Calculated properties

Task: estimate the r2SCAN result for a neutral Pt vacancy (site 3 of 3) in Ca2Pt4CuGe3 (P-4m2) (30-atom cell).
Answer: density of electronic states g(E) within roughly 0.4 eV on either side of the Fermi level 0.461 states/eV per atom

Q: What does r²SCAN+SOC give for Ta substituting for Nb in NbMo5 (C2/m) (1 in 6)?
A: The density of electronic states g(E) within roughly 0.4 eV on either side of the Fermi level is 0.537 states/eV per atom.

Q: What does r2SCAN give for the neutral v_Mn defect in MnPdP (P4/nmm) (24-site supercell)?
A: The density of electronic states g(E) within roughly 0.4 eV on either side of the Fermi level is 0.444 states/eV per atom, the spin polarization ratio near the Fermi energy is -26.75 %, the net spin magnetic moment per cell is 14.41 μ_B and the largest local spin magnetic moment μ_spin is 2.429 μ_B.

Task: estimate the PBEsol result for the neutral Ni_Pd defect in MnFePdNi (Cm) (32-site supercell).
Answer: density of electronic states g(E) within roughly 0.4 eV on either side of the Fermi level 1.402 states/eV per atom, spin polarization ratio near the Fermi energy -3.82 % and largest local spin magnetic moment μ_spin 2.242 μ_B

Q: What does r2SCAN give for the Zn_Cu defect in ZrAuCu (P-6m2) (1/12 substitution)?
A: The density of electronic states g(E) within roughly 0.4 eV on either side of the Fermi level is 0.582 states/eV per atom.

Task: estimate the PBEsol result for a neutral Co vacancy (site 1 of 3) in Mn6Co5Pt (Immm) (24-atom cell).
Answer: density of electronic states g(E) within roughly 0.4 eV on either side of the Fermi level 0.887 states/eV per atom, spin polarization ratio near the Fermi energy 67.43 %, net spin magnetic moment per cell 47.47 μ_B and largest local spin magnetic moment μ_spin 3.048 μ_B

Q: What does HISS give for the Ge_Si defect in La3FeAl3Si2 (P31m) (1/6 substitution)?
A: The density of electronic states g(E) within roughly 0.4 eV on either side of the Fermi level is 0.328 states/eV per atom.

Q: What does HSE06 give for the neutral N_i defect in CaZn4Al2 (I4/mmm) (28-site supercell)?
A: The density of electronic states g(E) within roughly 0.4 eV on either side of the Fermi level is 0.286 states/eV per atom.

Q: What does HSE06 give for the S_Te defect (site 1 of 3) in Sc4SiTe3 (P2/c) (1/12 substitution)?
A: The density of electronic states g(E) within roughly 0.4 eV on either side of the Fermi level is 0.356 states/eV per atom.

Task: estimate the BEEF-vdW result for PdNi3Ga3Al (R3).
Answer: density of electronic states g(E) within roughly 0.4 eV on either side of the Fermi level 0.359 states/eV per atom

Task: estimate the mTASK result for N substituting for Te (site 2 of 2) in ScTe (P63/mmc) (1 in 16).
Answer: density of electronic states g(E) within roughly 0.4 eV on either side of the Fermi level 0.511 states/eV per atom

Task: estimate the PBEsol result for Sc3Au2Al3Zn (Cm).
Answer: density of electronic states g(E) within roughly 0.4 eV on either side of the Fermi level 0.594 states/eV per atom

Task: estimate the PBEsol result for ordered Sr1.875Ca0.125Sb0.5As0.5 (Imm2).
Answer: density of electronic states g(E) within roughly 0.4 eV on either side of the Fermi level 0.537 states/eV per atom

Task: estimate the PBEsol result for the neutral Zn_Ti defect (site 1 of 4) in Ti8ZnSb2 (P-1) (33-site supercell) (remark: doubtful: it relaxed to a cell whose proportions differ from the given one's by over 8%).
Answer: density of electronic states g(E) within roughly 0.4 eV on either side of the Fermi level 1.101 states/eV per atom

Task: estimate the AM05 result for the Pt_Ir defect in W2Ru5Ir (I4/mmm) (1/4 substitution).
Answer: density of electronic states g(E) within roughly 0.4 eV on either side of the Fermi level 0.778 states/eV per atom

Task: estimate the r2SCAN result for the Si_Al defect (site 2 of 5) in La2AuAl7 (P4mm) (1/28 substitution).
Answer: density of electronic states g(E) within roughly 0.4 eV on either side of the Fermi level 0.386 states/eV per atom